First-principles data

formula & symmetry & case & theory & remark & result \\
\hline
mercury indium selenide (Hg$_{2}$InSe) & C2/m & - & PET-MAD-S 1.6+D3(BJ) (machine-learned potential) & without LO-TO splitting & highest phonon wavenumber at q = 0 (without LO–TO splitting) 208 cm-1 \\
Ti$_{4}$Nb$_{4}$Rh intermetallic & I4/mmm & - & DFT-PBEsol & - & average DOS within approximately ±0.2 eV of the Fermi level 1.478 states/eV per atom \\
HgGeSe & P2$_{1}$/m & (100) surface, t$_{film}$ = 3.9 Å & SCAN+rVV10 & - & IP 5.16 eV \\
GaAl$_{3}$PSb$_{3}$ & R3m & point defect Vac$_{\mathrm{Al}}^{0}$ (site 2 of 3), 32-atom supercell & optB88-vdW & - & average DOS within approximately ±0.4 eV of the Fermi level 0.253 states/eV per atom \\